First-principles data

La2MgGe2 (lanthanum magnesium germanide) (P4/mbm) was studied in r2SCAN (remark: metallic, and in good metals electrons carry most of the heat), where its Pugh's ductility index (B/G) equals 1.43, its longitudinal sound velocity vL equals 4.66 km/s, its transverse sound velocity equals 2.80 km/s, its average speed of sound equals 3.10 km/s, its Debye temperature TD equals 311 K and its minimum phonon thermal conductivity equals 0.65 W/m·K.
MgHgSeS (R3m) was studied in r2SCAN+rVV10, where its Pugh's ductility index (B/G) equals 3.59, its longitudinal sound velocity vL equals 3.73 km/s, its transverse sound velocity equals 1.68 km/s, its average speed of sound equals 1.89 km/s, its Debye temperature TD equals 191 K and its minimum phonon thermal conductivity equals 0.45 W/m·K.
Within r2SCAN+rVV10, Ca4SbNSe (Cmcm) is found to have a Pugh's ductility index (B/G) of 1.45, a longitudinal sound velocity vL of 5.38 km/s, a transverse sound velocity of 3.23 km/s, an average speed of sound of 3.57 km/s, a Debye temperature TD of 366 K and a minimum phonon thermal conductivity of 0.78 W/m·K.
Within r2SCAN, intermetallic RhZn3Ga (P2_13) (remark: metallic, and in good metals electrons carry most of the heat) is found to have a Pugh's ductility index (B/G) of 2.68, a longitudinal sound velocity vL of 4.76 km/s, a transverse sound velocity of 2.38 km/s, an average speed of sound of 2.67 km/s, a Debye temperature TD of 328 K and a minimum phonon thermal conductivity of 0.90 W/m·K.
Within r2SCAN, intermetallic Ni4ZnGa3 (P4/mmm) (remark: metallic, and in good metals electrons carry most of the heat) is found to have a Pugh's ductility index (B/G) of 3.64, a longitudinal sound velocity vL of 5.17 km/s, a transverse sound velocity of 2.32 km/s, an average speed of sound of 2.61 km/s, a Debye temperature TD of 342 K and a minimum phonon thermal conductivity of 1.1 W/m·K.
In3BiSe (indium bismuth selenide) (P2_1/m) was studied in r2SCAN+rVV10 (remark: metallic, and in good metals electrons carry most of the heat), where its Pugh's ductility index (B/G) equals 1.80, its longitudinal sound velocity vL equals 2.64 km/s, its transverse sound velocity equals 1.49 km/s, its average speed of sound equals 1.66 km/s, its Debye temperature TD equals 159 K and its minimum phonon thermal conductivity equals 0.32 W/m·K.
LuPdAs (P-62m) was studied in r2SCAN (remark: metallic, and in good metals electrons carry most of the heat), where its Pugh's ductility index (B/G) equals 2.30, its longitudinal sound velocity vL equals 4.18 km/s, its transverse sound velocity equals 2.20 km/s, its average speed of sound equals 2.46 km/s, its Debye temperature TD equals 277 K and its minimum phonon thermal conductivity equals 0.69 W/m·K.
Rb4CaBr6 (rubidium calcium bromide) (R-3c) was studied in r2SCAN+rVV10, where its Pugh's ductility index (B/G) equals 1.71, its longitudinal sound velocity vL equals 2.83 km/s, its transverse sound velocity equals 1.62 km/s, its average speed of sound equals 1.80 km/s, its Debye temperature TD equals 162 K and its minimum phonon thermal conductivity equals 0.31 W/m·K.
Within r2SCAN, Mo2MnGaN (P4/mmm) (remark: metallic, and in good metals electrons carry most of the heat) is found to have a Pugh's ductility index (B/G) of 2.12, a longitudinal sound velocity vL of 6.34 km/s, a transverse sound velocity of 3.41 km/s, an average speed of sound of 3.81 km/s, a Debye temperature TD of 482 K and a minimum phonon thermal conductivity of 1.3 W/m·K.
Within r2SCAN, ordered Ba0.5Sr1.5Si (Pmc2_1) is found to have a Pugh's ductility index (B/G) of 1.70, a longitudinal sound velocity vL of 3.83 km/s, a transverse sound velocity of 2.20 km/s, an average speed of sound of 2.44 km/s, a Debye temperature TD of 223 K and a minimum phonon thermal conductivity of 0.43 W/m·K.
Within r2SCAN+rVV10, MgPTe3 (C2/m) is found to have a Pugh's ductility index (B/G) of 1.60, a longitudinal sound velocity vL of 2.98 km/s, a transverse sound velocity of 1.74 km/s, an average speed of sound of 1.93 km/s, a Debye temperature TD of 183 K and a minimum phonon thermal conductivity of 0.37 W/m·K.
Within r2SCAN+rVV10, Au2TeS (Cm) is found to have a Pugh's ductility index (B/G) of 2.55, a longitudinal sound velocity vL of 2.23 km/s, a transverse sound velocity of 1.13 km/s, an average speed of sound of 1.27 km/s, a Debye temperature TD of 130 K and a minimum phonon thermal conductivity of 0.30 W/m·K.
Within r2SCAN, BeAs2 (beryllium arsenide) (C2/c) is found to have a Pugh's ductility index (B/G) of 1.31, a longitudinal sound velocity vL of 5.77 km/s, a transverse sound velocity of 3.55 km/s, an average speed of sound of 3.91 km/s, a Debye temperature TD of 438 K and a minimum phonon thermal conductivity of 1.0 W/m·K.
Within r2SCAN, intermetallic Zr2Co3Ga4 (Fmmm) (remark: metallic, and in good metals electrons carry most of the heat) is found to have a Pugh's ductility index (B/G) of 2.16, a longitudinal sound velocity vL of 5.14 km/s, a transverse sound velocity of 2.75 km/s, an average speed of sound of 3.07 km/s, a Debye temperature TD of 372 K and a minimum phonon thermal conductivity of 0.98 W/m·K.
Ti3NiRhIrGa3 (P-6) was studied in r2SCAN (remark: metallic, and in good metals electrons carry most of the heat), where its Pugh's ductility index (B/G) equals 2.01, its longitudinal sound velocity vL equals 5.78 km/s, its transverse sound velocity equals 3.16 km/s, its average speed of sound equals 3.52 km/s, its Debye temperature TD equals 430 K and its minimum phonon thermal conductivity equals 1.1 W/m·K.
Y2CSe (P63/mmc) was studied in r2SCAN, where its Pugh's ductility index (B/G) equals 1.43, its longitudinal sound velocity vL equals 6.04 km/s, its transverse sound velocity equals 3.64 km/s, its average speed of sound equals 4.02 km/s, its Debye temperature TD equals 439 K and its minimum phonon thermal conductivity equals 0.99 W/m·K.
CuTi2Se4 (copper titanium selenide) (Fd-3m) was studied in r2SCAN (remark: metallic, and in good metals electrons carry most of the heat), where its Pugh's ductility index (B/G) equals 2.60, its longitudinal sound velocity vL equals 4.79 km/s, its transverse sound velocity equals 2.42 km/s, its average speed of sound equals 2.71 km/s, its Debye temperature TD equals 293 K and its minimum phonon thermal conductivity equals 0.71 W/m·K.
Within r2SCAN, BaIrSnGe (P4/nmm) (remark: metallic, and in good metals electrons carry most of the heat) is found to have a Pugh's ductility index (B/G) of 2.04, a longitudinal sound velocity vL of 3.52 km/s, a transverse sound velocity of 1.91 km/s, an average speed of sound of 2.14 km/s, a Debye temperature TD of 212 K and a minimum phonon thermal conductivity of 0.45 W/m·K.
Y2GeP (Cmcm) was studied in r2SCAN (remark: metallic, and in good metals electrons carry most of the heat), where its Pugh's ductility index (B/G) equals 1.50, its longitudinal sound velocity vL equals 5.65 km/s, its transverse sound velocity equals 3.36 km/s, its average speed of sound equals 3.72 km/s, its Debye temperature TD equals 389 K and its minimum phonon thermal conductivity equals 0.85 W/m·K.
CaTiSi2O7 (C2) was studied in r2SCAN, where its Pugh's ductility index (B/G) equals 2.24, its longitudinal sound velocity vL equals 8.67 km/s, its transverse sound velocity equals 4.59 km/s, its average speed of sound equals 5.13 km/s, its Debye temperature TD equals 678 K and its minimum phonon thermal conductivity equals 2.0 W/m·K.
Ti4In2BN (P-3m1) was studied in r2SCAN (remark: metallic, and in good metals electrons carry most of the heat), where its Pugh's ductility index (B/G) equals 1.47, its longitudinal sound velocity vL equals 6.37 km/s, its transverse sound velocity equals 3.81 km/s, its average speed of sound equals 4.21 km/s, its Debye temperature TD equals 506 K and its minimum phonon thermal conductivity equals 1.3 W/m·K.
TaCoRuGa (F-43m) was studied in r2SCAN (remark: metallic, and in good metals electrons carry most of the heat), where its Pugh's ductility index (B/G) equals 2.56, its longitudinal sound velocity vL equals 5.35 km/s, its transverse sound velocity equals 2.71 km/s, its average speed of sound equals 3.04 km/s, its Debye temperature TD equals 376 K and its minimum phonon thermal conductivity equals 1.0 W/m·K.
Y2Pt4SnSi3 (yttrium platinum tin silicide) (P-4m2) was studied in r2SCAN (remark: metallic, and in good metals electrons carry most of the heat), where its Pugh's ductility index (B/G) equals 4.47, its longitudinal sound velocity vL equals 4.27 km/s, its transverse sound velocity equals 1.77 km/s, its average speed of sound equals 2.00 km/s, its Debye temperature TD equals 227 K and its minimum phonon thermal conductivity equals 0.63 W/m·K.
intermetallic Ba3Ag2Zn2 (Immm) was studied in r2SCAN (remark: metallic, and in good metals electrons carry most of the heat), where its Pugh's ductility index (B/G) equals 3.59, its longitudinal sound velocity vL equals 2.37 km/s, its transverse sound velocity equals 1.07 km/s, its average speed of sound equals 1.21 km/s, its Debye temperature TD equals 112 K and its minimum phonon thermal conductivity equals 0.24 W/m·K.